Computed values

BiGaO3 (bismuth gallium oxide) (Cm), (001) in-plane biaxial strain of -1% by HSE06 hybrid DFT → unit-cell edge length a 5.211 Å, cell parameter along the b axis 5.179 Å, length of lattice vector c 4.825 Å, density 8.344 g/cm3, mean nearest-neighbour distance 1.948 Å, minimum first-shell distance around Ga 1.821 Å
hcp gold (P6_3/mmc), relaxed from hcp by DFT-LDA → DOS within ~0.2 eV of EF 0.292 states/eV per atom, mean Fermi velocity ⟨vF⟩ 13.31 10⁵ m/s
Mn6SiGe2 (P-62m) by DFT (PBEsol) → magnetic moment per atom 1.8 Bohr magnetons per atom
Hg3NBr3 (Pm) by DFT (PBEsol) → frequency of the lowest Γ-point optical mode (negative values denote imaginary frequencies) 13.31 cm^-1
In2Na2SeTe3 (C2) by r2SCAN meta-GGA → computed Eg (direct) 1.792 eV
Al6NP5 (P3m1) by HSE06 hybrid DFT → E_f -0.7 eV per atom
AlCu2Mn Heusler alloy by r2SCAN meta-GGA (remark: without LO-TO splitting) → highest Γ-point phonon frequency 284 cm^-1
intermetallic Ti5TaIr2 (P-4m2) by DFT (PBEsol) → volume per atom 15 A^3/atom
CsRb3Pb4Br12 (cesium rubidium lead bromide) (Pm) by r2SCAN meta-GGA → average bond length from Cs to its 9 closest atoms 3.758 Å, average bond length from Rb to its 9 closest atoms 3.661 Å
Ti2VSiC4 (P3m1) by HSE12s → volume per atom 12 A^3/atom
BaMoAsO6 (P312) by MGGAC → maximum site-projected spin moment 0.826 Bohr magnetons
ScGeSe3 (Cmc2_1), (010) in-plane biaxial strain of +0.5% by rVV10 → DOS within ~0.2 eV of EF 0.338 states/eV per atom, strain energy per atom 0.383 meV per atom, average in-plane normal stress (+ tensile, − compressive) 0.489 GPa